| Formula | Symmetry | Case | measured | Method | ΔHf [eV per atom] |
|---|---|---|---|---|---|
| TaPd6In | P4/mmm | - | - | r²SCAN | -0.54 |
| ScTi₄N₄ | I4/m, No. 87 | - | - | r²SCAN | -1.82 |
| Zn16Ge8Si7CN32 | P1 | - | - | r2SCANh | -0.58 |
| CdSnGeAsP | P1, No. 1 | - | - | r²SCAN | -0.05 |
| Pd₄AlSi | Pnma, No. 62 | - | - | r²SCAN | -0.72 |
| Hf₁₂Sn₃TcO₃₂ | C2, No. 5 | - | - | PBE0 | -3.12 |
| chalcopyrite ZnGeP₂ | I4̄2d, No. 122 | - | formation enthalpy = -96.7 kJ/mol | r2SCAN+rVV10 | -0.28 |
| Cu₃PtO₆ | Cmmm, No. 65 | - | - | r²SCAN | -0.51 |
| W₇MoSi₁₆O₄₈ | C2, No. 5 | - | - | r2SCAN+U | -2.66 |
| Y₈TiSi₇O₂₈ | Cm, No. 8 | NSP calculation | - | r2SCAN0 | -3.59 |
| Lu₃Ga₅O₁₂ garnet | - | - | - | HSE06 | -2.64 |
| Sc₅Si₂Sb₂ | Cmce, No. 64 | - | - | r2SCAN+rVV10 | -1.00 |
| Sc5Bi4Se | I4/m | - | - | r2SCAN+rVV10 | -1.03 |
| LiYNi2Ge2 | P-3m1 | - | - | r²SCAN | -0.64 |
| Ti₂V₄O₉ | P3̄c1, No. 165 | - | - | r²SCAN | -2.89 |
| Ti3N2 | C2/m | - | - | r²SCAN | -1.67 |
| CdBe₁₅Se₈S₈ | Fmm2, No. 42 | - | - | r2SCANh | -1.05 |
| Ag2HgGeSe2S2 | Pc | - | - | r²SCAN | -0.28 |
| Sc24Hf8N32Br | Cm | no spin | - | r²SCAN | -2.02 |
| YPaTc2 | Fm-3m | - | - | r²SCAN | -0.14 |
| Gd2NiRu3 | R-3m | - | - | r²SCAN | -0.29 |
| Ca6Co6IBr2 | P-6m2 | - | - | r²SCAN | -0.61 |
| Cs₂RuO₄ | Pnma, No. 62 | - | - | r2SCAN+rVV10 | -1.53 |
| GaMoO2 | P2/c | - | - | r²SCAN | -1.45 |
| Cu₅Al | P6̄2m, No. 189 | - | - | r²SCAN | -0.14 |
| Mn₅O₈ | C2/m, No. 12 | - | - | r2SCANh | -2.04 |
| GdNi₃AlB | P6/mmm, No. 191 | - | - | r²SCAN | -0.56 |
| Lu3HfN4 | Cmmm | - | - | r²SCAN | -2.07 |
| In3Se4 | R-3m | - | - | rev-vdW-DF2 | -0.50 |
| KYHgSe₃ | Cmcm, No. 63 | - | - | r2SCAN+rVV10 | -1.42 |
| WTc₂As₁₂ | C2/c, No. 15 | - | - | r²SCAN | -0.11 |
| NiHf₂₃N₁₂ | Pmm2, No. 25 | - | - | r²SCAN | -1.26 |